{"formula": "InAs (F-43m) with Se on 3.7% of the As sites (6.6×10²⁰ cm⁻³)", "case": "periodic array of neutral dopants, at the undoped r2SCAN+rVV10 lattice, no spin-orbit coupling", "xc": "TASK on r2SCAN geometries", "remark": "not checked against measurements", "shift of the valence band edge on doping (aligned at the host's cores) [eV]": -0.072, "spectral weight kept by the valence band edge [%]": 97, "share of the valence band edge on Se [%]": 1.3, "shift of the conduction band edge on doping (aligned at the host's cores) [eV]": -0.100, "spectral weight kept by the conduction band edge [%]": 98, "share of the conduction band edge on Se [%]": 1.8}
{"formula": "process CF3SH(g) + e⁻ → CF3S(g) + H⁺(g) + 2e⁻", "case": "parent molecule: trifluoromethanethiol", "xc": "r2SCAN-D4//ωB97X-D3(BJ)", "remark": "not checked against measurements", "thermochemical threshold energy at 0 K [eV]": 17.35}
{"formula": "α-In2Se3-type monolayer of In2Se3 in its polar form", "case": "the polar form is taken with its fourfold metal below and sixfold above, doped by two symmetric gates, carriers at 300 K, atoms held fixed", "xc": "PBEsol with spin-orbit coupling", "remark": "not checked against measurements; rough if the carriers fill a light pocket", "Fermi level minus the valence band maximum with 10×10¹³ holes per cm² [meV]": -51, "Fermi level minus the valence band maximum with 3×10¹³ holes per cm² [meV]": -8, "Fermi level minus the valence band maximum with 1×10¹³ holes per cm² [meV]": 24, "Fermi level minus the conduction band minimum with 1×10¹³ electrons per cm² [meV]": 111, "Fermi level minus the conduction band minimum with 3×10¹³ electrons per cm² [meV]": 320}
{"formula": "MoSi2", "sg": "I4/mmm", "case": "W replacing Si", "xc": "RPBE", "remark": "not checked against measurements", "formation energy relative to that of W's most stable site (extreme Mo-rich limit, where a native defect costs no energy) [eV]": 0.00, "formation energy relative to that of W's most stable site (extreme Si-rich limit, where a native defect costs no energy) [eV]": 7.67, "formation energy relative to that of W's most stable site (chemical potentials midway between their two extremes) [eV]": 3.65}
{"formula": "F-doped amorphous Ga-Zn-O (one F_O, Ga:Zn = 1:5)", "case": "at an O site originally bonded to Zn at 1.93 Å, Zn at 1.95 Å, Zn at 1.95 Å, Zn at 2.02 Å, Fermi level at the conduction band minimum, against ½F2 and ½O2", "xc": "HSE06", "remark": "a learned potential made the glass; not checked against measurements; one site in one model", "formation energy (charge +1) [eV]": -0.03}
{"formula": "low-density amorphous InGaZnO4 (5.53 g/cm³)", "case": "O atom (bonded to 1 Ga and 2 Zn; 3.04 Å from the defect) at an O vacancy holding one H (charge -1; as H on metal; the missing O was bonded to 1 In, 1 Ga and 2 Zn; nearest metals Ga at 1.9 Å, Zn at 2.0 Å, In at 2.2 Å, Zn at 2.7 Å and Ga at 3.5 Å)", "xc": "r2SCAN", "remark": "such values missed their lab check; a learned potential made the glass; it may ionize in a larger cell; metals trap two of the electrons, and in HSE06 such forms are almost never as stable as charge +1", "quadrupole coupling C_Q of ¹⁷O [MHz]": 4.34, "field-gradient asymmetry η": 0.51}
{"formula": "alpha-cristobalite SiO2 (101) surface carrying 4.9 × 10¹⁴ single silanols/cm²", "case": "band of the rock of CH3 bonded to N (mixed with the antisymmetric deformation of CH3 bonded to N; the 2nd highest in wavenumber of 5 such; one mode per cell) at the reacting site after the step O-H* + SiMe2(NMe2)2 → O-SiMe(NMe2)2* + CH4, 1.6 nm² cell", "xc": "r2SCAN+rVV10", "remark": "such values missed their lab check in r2SCAN+rVV10; the product may have lower forms", "harmonic wavenumber [cm-1]": 1288}
{"formula": "reaction cyclo[C(CH2CH3)CH2CHCHCHCH]* → PhEt* + H* on Mo(321)", "case": "PhEt: ethylbenzene", "xc": "rev-vdW-DF2", "remark": "not checked against measurements", "reaction energy (each species adsorbed separately) [eV]": -0.77}
{"formula": "AlHCl* on Co(0001)", "xc": "RPBE//rev-vdW-DF2", "remark": "the same calculation in rev-vdW-DF2 missed its lab check", "formation energy (against Al(s) and HCl(g)) [eV]": -1.31}
{"formula": "clean W(110)", "case": "reaction HfCp2Me2 → Hf(C5H5)2Me* + Me* (HfCp2Me2 = bis(cyclopentadienyl)dimethylhafnium) at a full inhibitor layer of ethanol (bound by EtOH → C2H5O* + ½ H2; 6.7 per nm²), less one molecule per cell,, 1.48 nm² cell, gas at 10 Pa", "xc": "transition-state theory on optB88-vdW//r2SCAN+rVV10", "remark": "not checked against measurements; a product has no bond to the surface, and might desorb; an unconfirmed saddle; the product can fall back, so it assumes a further step that takes 1 s; the reference layer relaxed to a lower form; with estimated vibrations", "log10 of the net rate per site in s⁻¹, ignoring competing reactions (150 °C)": -21.8, "log10 of the net rate per site in s⁻¹, ignoring competing reactions (250 °C)": -20.4, "log10 of the net rate per site in s⁻¹, ignoring competing reactions (350 °C)": -19.8}
{"formula": "SiMe2(NMe2)2 adsorbed on bare rutile SnO2(110)", "case": "coverage 0.78 per nm², reacted: split into SiC4H12N (on O) and C2H6N (on Sn), 1 Si-N bond opened", "xc": "RPBE-D3//r2SCAN+rVV10", "remark": "not checked against measurements; depends on the slab's thickness; other products may be lower", "reactive adsorption energy from the gas (negative if exothermic) [eV]": -2.14}
{"formula": "amorphous Si3N4 surface with 4.3 F/nm² and 4.3 NH/nm²", "case": "etch step (*N)SiF3 + HF(g) → *NH + SiF4(g) (HF breaking the last Si-N back bond; once the site has reacted with 2 HF), at the Si that starts bonded to F at 1.57, F at 1.58, F at 1.58 and N at 1.67 Å, whose 1.67 Å bond breaks, 1.16 nm² cell", "xc": "RPBE//r2SCAN+rVV10", "remark": "r2SCAN+rVV10 missed its lab check on barriers; its edge-sharing tetrahedra may be unusually reactive; one patch of a glass that a learned potential made; one site of one small amorphous model; the surface is metastable, as it has a lower form", "activation barrier (from the adsorbed state) [eV]": 1.09, "transition-state energy (relative to the separated reactants) [eV]": 1.00, "reverse barrier (from the adsorbed products) [eV]": 1.65}